Simulation summary

formula  space group  case  functional  cell volume per atom [Å^3/atom]
ZnSiN2  P3m1  +1.5% biaxial strain in the (0001) plane  GGA-PBE  11.0